DFT results

Within PET-OMat-S (machine-learned potential), CoPtNi2 (space group R-3m) is found to have a shear modulus (Hill average) of 97.51 GPa, a Young's modulus (Hill average) of 253.6 GPa, an elastic constant C11 of 382.9 GPa, an elastic constant C12 of 151.7 GPa, an elastic constant C13 of 119.5 GPa and an elastic constant C33 of 359.8 GPa.

FeNi9 (space group P-6m2) was studied in EAM (force field), where its shear modulus (Hill average) equals 67.22 GPa, its Young's modulus (Hill average) equals 175.7 GPa, its elastic constant C11 equals 284.3 GPa, its elastic constant C12 equals 139.6 GPa, its elastic constant C13 equals 72.47 GPa and its elastic constant C33 equals 246.4 GPa.